First-principles data

Q: What does LDA give for tetragonal Mn<sub>2</sub>OSe (space group I-4m2) (remark: not the ground state)?
A: The density of electronic states g(E) within roughly 0.2 eV on either side of the Fermi level is 0.777 states/eV per atom, the Fermi velocity averaged over the Fermi surface is 1.529 10⁵ m/s, the spin polarization near the Fermi level is 29.72 % and the largest on-site spin moment is 2.530 Bohr magnetons.

Q: What does SevenNet-l3i5+D3(BJ) (machine-learned potential) give for AsAlO3 (space group R3m) (at 1.5 GPa)?
A: The volume per atom is 11 Å³ per atom.

Q: What does MACE-MPA-0 (machine-learned potential) give for monoclinic Hf<sub>5</sub>N<sub>5</sub>O<sub>2</sub> (space group C2/m) (-1.5% uniaxial strain along [010], other dimensions held)?
A: The E<sub>strain</sub> is 4.002 meV atom⁻¹ and the σ<sub>uniaxial</sub> (tensile > 0) is -7.519 GPa.

Q: What does RPBE give for tetragonal Ti<sub>4</sub>Co<sub>5</sub>Ni (space group P4/mmm) (remark: doubtful)?
A: The density of electronic states g(E) within roughly 0.2 eV on either side of the Fermi level is 1.059 states/eV per atom and the largest on-site spin moment is 1.049 Bohr magnetons.